Computed values

We ran r2SCAN on orthorhombic Pd2AgAs in Cmcm and found that its shortest Pd–As distance is 2.47 Å and its shortest Ag–As distance is 2.88 Å.

We ran r2SCAN on Nb2V3W2 in C2/m and found that its shortest V–W distance is 2.63 Å, its first-neighbor distance r(V–V) is 2.64 Å and its first-neighbor distance r(Nb–Nb) is 2.71 Å.

We ran r²SCAN+U on orthorhombic CuCr2WO8 in Cmmm and found that its shortest Cr–O distance is 1.84 Å, its shortest W–O distance is 1.90 Å and its shortest Cu–O distance is 2.02 Å.

When cubic YIrZn4 in F-43m is calculated with r2SCAN, the first-neighbor distance r(Zn–Zn) is 2.51 Å, the shortest Ir–Zn distance is 2.96 Å and the shortest Y–Zn distance is 2.97 Å.

We ran r2SCAN on triclinic KCrH4 in P-1 and found that its shortest Cr–H distance is 1.67 Å and its shortest K–H distance is 2.74 Å.

When orthorhombic Ca5TaN5 in Pbcm is calculated with r2SCAN, the shortest Ta–N distance is 1.93 Å and the shortest Ca–N distance is 2.38 Å.

We ran r2SCAN on La6Ag5In in Cmmm and found that its shortest La–Ag distance is 3.25 Å and its shortest La–In distance is 3.37 Å.

We ran r2SCAN on La6Zn3Al in P21/m and found that its shortest La–Zn distance is 3.10 Å, its first-neighbor distance r(La–La) is 3.11 Å and its shortest La–Al distance is 3.15 Å.

We ran r²SCAN+rVV10 on hexagonal BaCu3Te3 in P63/m and found that its shortest Cu–Te distance is 2.60 Å and its shortest Ba–Cu distance is 3.46 Å.

We ran r2SCAN on Sc6AgZn3 in P21/m and found that its shortest Sc–Ag distance is 2.72 Å, its shortest Sc–Zn distance is 2.73 Å and its first-neighbor distance r(Sc–Sc) is 2.94 Å.

We ran r²SCAN+rVV10 on tetragonal BaHgI4 in I41/amd and found that its shortest Hg–I distance is 2.81 Å and its shortest Ba–I distance is 3.49 Å.

We ran r2SCAN on RbIn(SeO4)2 in R-3 and found that its shortest Se–O distance is 1.62 Å, its shortest In–O distance is 2.15 Å and its shortest Rb–O distance is 3.05 Å.

We ran r²SCAN+rVV10 on monoclinic C12H12N4O7 in P21 and found that its shortest H–N distance is 1.03 Å, its shortest H–O distance is 1.03 Å, its shortest C–H distance is 1.08 Å, its shortest C–O distance is 1.23 Å, its shortest O–N distance is 1.23 Å and its shortest C–N distance is 1.34 Å.

When CeBiPuO2 in I4mm is calculated with r2SCAN, the shortest Ce–O distance is 2.33 Å, the shortest Pu–O distance is 2.33 Å and the shortest Bi–Pu distance is 3.52 Å.

When InPaSe3 in Cmcm is calculated with r²SCAN+rVV10, the shortest Pa–Se distance is 2.77 Å and the shortest In–Se distance is 3.02 Å.

When orthorhombic LiMnUSe4 in Imma is calculated with r²SCAN+rVV10, the shortest Li–Se distance is 2.57 Å, the shortest Mn–Se distance is 2.65 Å and the shortest U–Se distance is 2.73 Å.

We ran r²SCAN+U on Fe3(P2O7)2 in P1 and found that its shortest P–O distance is 1.49 Å and its shortest Fe–O distance is 1.90 Å.

When monoclinic EuBr3·6H2O in P2/c is calculated with r²SCAN+rVV10, the shortest O–H distance is 0.97 Å, the shortest H–Br distance is 2.26 Å and the shortest Eu–O distance is 2.39 Å.

We ran r2SCAN on cubic Rb4CdU3O12 in Im-3m and found that its shortest U–O distance is 1.96 Å, its shortest Cd–O distance is 2.36 Å and its shortest Rb–O distance is 3.06 Å.

We ran r²SCAN+rVV10 on Tl2TeBr in Cmcm and found that its first-neighbor distance r(Te–Te) is 3.04 Å, its shortest Tl–Te distance is 3.22 Å and its shortest Tl–Br distance is 3.40 Å.

We ran r2SCAN on MgNiPdZn in I-4m2 and found that its shortest Mg–Ni distance is 2.62 Å, its shortest Mg–Pd distance is 2.62 Å and its shortest Ni–Zn distance is 2.62 Å.

When C13H10O4 in P-1 is calculated with r²SCAN+rVV10, the shortest H–O distance is 1.04 Å, the shortest C–H distance is 1.08 Å, the shortest C–O distance is 1.21 Å and the first-neighbor distance r(C–C) is 1.37 Å.

We ran r2SCAN on Sc3HfAl8 in P3m1 and found that its first-neighbor distance r(Al–Al) is 2.58 Å, its shortest Hf–Al distance is 3.08 Å and its shortest Sc–Al distance is 3.09 Å.

We ran r2SCAN on tetragonal Sr2Pd4Ga3Bi in P-4m2 and found that its shortest Pd–Ga distance is 2.50 Å, its shortest Pd–Bi distance is 2.74 Å and its shortest Sr–Pd distance is 3.35 Å.